Task: estimate the RPBE result for a dangling bond on an As atom back-bonded to one As, one Ga and one In, near the interface between Al2O3 and In0.5Ga0.5As(001) terminated by As (1.4 Å into the In0.5Ga0.5As from interface 2, the lower As-terminated (001) face of In0.5Ga0.5As against Al2O3, total charge 0, reaction: As-H + H′2 → As-H′ + HH′) (remark: one path at one site in one model; an end point may not be fully relaxed; more than one step, with one saddle converged; the path dips below its start; not checked against measurements).
Answer: Ea,fwd 0.64 eV

Task: estimate the HISS result for an O vacancy holding one H in amorphous In-Ge oxide (In:Ge = 5:1) (remark: a learned potential made the glass; not checked against measurements).
Answer: site-to-site standard deviation of the H incorporation energy into the vacancy from H2 gas, per H, q = 0 (empty) and q = +1 (filled), EF at the CBM 0.39 eV and site-to-site standard deviation of the H incorporation energy into the vacancy from H2 gas, per H, q = +2 (empty) and q = +1 (filled), EF at the CBM 0.48 eV

Task: estimate the LAK on r2SCAN geometries result for an In atom (bonded to 5 O; to 4 O without the defect; 2.58 Å from the defect) at interstitial H (charge -1; as a hydroxyl; nearest metals Ga at 2.3 Å, Ga at 2.5 Å, In at 2.6 Å, Ga at 2.6 Å and In at 2.9 Å) in amorphous indium-gallium oxide (1:1 In:Ga) (remark: such values missed their lab check, which had only other elements; a learned potential made the glass; metals trap two of the electrons, and in HSE06 such forms are almost never as stable as charge +1; includes a lasting rearrangement of the glass).
Answer: nuclear quadrupole interaction constant C_Q(¹¹⁵In) 230 MHz

Task: estimate the harmonic transition-state theory on optB88-vdW//rev-vdW-DF2 result for the reaction IrH(PF3)4* → IrH(PF3)3* + PF3* on Ir(111) precovered with 5.6 CO per nm² (1.61 nm² cell) (remark: the same calculation in rev-vdW-DF2 missed its lab check on clean surfaces' barriers; an adsorbed state may be short-lived; no saddle was found on the path).
Answer: decadic logarithm of the forward rate coefficient in s⁻¹ at 200 °C 3.4, decadic logarithm of the forward rate coefficient in s⁻¹ at 300 °C 5.1 and decadic logarithm of the forward rate coefficient in s⁻¹ at 400 °C 6.3